First-principles data

With DFT (r2SCAN), we obtain for Pt5Co3 (space group P4/mmm, no. 123) a net magnetic moment μ of 1.01 μB per atom. Calculations on the Pb2SSe(001) surface (space group I41/amd, no. 141) (9.0 Å thin film) with DFT (r2SCAN) yield a surface energy of 0.29 J m⁻². Calculations on the point defect F_O (5-fold site) in Cu2MgO3 (space group Pmmn, no. 59) (16.7% F-doped) with r2SCAN+rVV10 yield a density of electronic states g(E) within roughly 0.4 eV on either side of the Fermi level of 0.436 states/eV per atom. Calculations on Al substituting for Co (site 3 of 3) in Co3Pt2Pd2Ni (space group P-4m2) (1 in 12) with r2SCAN+rVV10 yield a density of electronic states g(E) within roughly 0.4 eV on either side of the Fermi level of 0.832 states/eV per atom, a spin polarisation near the Fermi level of -64.26 %, a net spin magnetisation per cell of 31.62 Bohr magnetons and a highest spin moment of any atom of 2.227 Bohr magnetons. With DFT (PBEsol), we obtain for the point defect Co_Rh in AuPt9Rh2 (space group P4/mmm, no. 123) (site fraction 1/4) a density of electronic states g(E) within roughly 0.4 eV on either side of the Fermi level of 1.449 states/eV per atom, a spin polarisation near the Fermi level of -6.82 %, a net spin magnetisation per cell of 2.675 Bohr magnetons and a highest spin moment of any atom of 2.040 Bohr magnetons. Calculations on CoIrSc2 (space group Fm-3m, no. 225) with OFR2 yield a density of electronic states g(E) within roughly 0.4 eV on either side of the Fermi level of 0.396 states/eV per atom, a spin polarisation near the Fermi level of 6.62 % and a highest spin moment of any atom of 0.961 Bohr magnetons. Calculations on a neutral Zn vacancy in Mg4Zn3O7 (space group R3) (28-atom cell) with DFT (r2SCAN) yield a net spin magnetisation per cell of 2 Bohr magnetons and a highest spin moment of any atom of 0.232 Bohr magnetons. Calculations on the point defect Nb_Ta (site 1 of 2) in MoWTaP3 (space group P-6m2, no. 187) (site fraction 1/6) with SCAN+rVV10 yield a density of electronic states g(E) within roughly 0.4 eV on either side of the Fermi level of 0.412 states/eV per atom. Calculations on the point defect Ga_In (site 1 of 7) in In7P4As3 (space group R3m, no. 160) (site fraction 1/21) with optB86b-vdW yield a calculated highest occupied to lowest unoccupied eigenvalue gap of 0.031 eV. Calculations on the point defect V_Sb× in Al7P4Sb3 (space group R3, no. 146) (42 atoms/cell) with DD-r2SCANH (remark: doubtful) yield a calculated widest band gap in the vicinity of the Fermi level of 0.919 eV. With rMS-RPBEl, we obtain for the point defect V_Se× (next to 5 Ca and 1 Sc) in ScCaSe2 (space group P4/nmm, no. 129) (32 atoms/cell) a density of electronic states g(E) within roughly 0.4 eV on either side of the Fermi level of 0.394 states/eV per atom. Calculations on the point defect He_i× in Al3AgTi2 (space group R-3m, no. 166) (24 atoms/cell) with DFT (PBEsol) yield a density of electronic states g(E) within roughly 0.4 eV on either side of the Fermi level of 0.770 states/eV per atom and a spin polarisation near the Fermi level of -3.24 %. Calculations on the rocksalt uranium monoarsenide(001) surface (8.5 Å thin film) with DFT (r2SCAN) yield a density of electronic states g(E) within roughly 0.2 eV on either side of the Fermi level of 1.466 states/eV per atom, a spin polarisation near the Fermi level of 75.15 % and a highest spin moment of any atom of 2.440 Bohr magnetons. With PBEsol+DMFT, we obtain for the (001) surface of Nb2MoGe6 (space group C222) (6.7 Å film) a long-time d-shell moment in the paramagnet (maximum over sites) of 0.218 Bohr magnetons, a maximum short-time (τ = 0) d-shell moment of 1.780 Bohr magnetons and a mass enhancement factor of 1.121. With r2SCAN+D3(BJ), we obtain for the SnCdK2S4(001) surface (space group I-42m, no. 121) (16.8 Å thin film) an EA of 5.60 eV. Calculations on the InTi2N MAX phase(11-20) surface (6.1 Å thin film) with DFT (LDA) yield a density of electronic states g(E) within roughly 0.2 eV on either side of the Fermi level of 0.649 states/eV per atom. With r2SCAN+rVV10, we obtain for Ir substituting for Co (next to 9 Co and 3 Cu) in Co3Ni3Cu4 (space group P3m1) (11.1% Ir) a density of electronic states g(E) within roughly 0.4 eV on either side of the Fermi level of 0.714 states/eV per atom, a spin polarisation near the Fermi level of -52.05 %, a net spin magnetisation per cell of 20.73 Bohr magnetons and a highest spin moment of any atom of 2.007 Bohr magnetons. Calculations on the point defect Na_Ru in Al3Ru2 (space group I4/mmm, no. 139) (site fraction 1/10) with MACE-MPA-0 (machine-learned potential) yield an energy of substitution of 3.14 eV. Calculations on the point defect Sb_P (site 1 of 6) in Ga7P6As (space group Cm, no. 8) (site fraction 1/12) with hybrid DFT (HSE06) (remark: doubtful: it includes the strain energy of another functional's geometry) yield an energy of substitution of 0.95 eV. With hybrid DFT (HSE06), we obtain for the UPS(100) surface (space group P4/nmm, no. 129) (14.8 Å thin film) a density of electronic states g(E) within roughly 0.2 eV on either side of the Fermi level of 0.172 states/eV per atom, a spin polarisation near the Fermi level of 31.97 % and a highest spin moment of any atom of 2.282 Bohr magnetons. Calculations on Al2ZnNi2 (space group P4/mbm, no. 127) with LAK yield a density of electronic states g(E) within roughly 0.4 eV on either side of the Fermi level of 0.238 states/eV per atom. Calculations on the point defect Mo_Hf (13-fold site) in Hf3Te2 (space group I4/mmm, no. 139) (site fraction 1/15) with HSE06+D3(BJ) yield an energy of substitution of 1.59 eV. With MACE-MPA-0 (machine-learned potential), we obtain for Ir5Ta (space group Cmmm, no. 65) a V/N of 14.9 Å³/atom. Calculations on BiSbS4 (space group Cm, no. 8) with rev-vdW-DF2 yield an average electron effective mass of 0.40 m_e.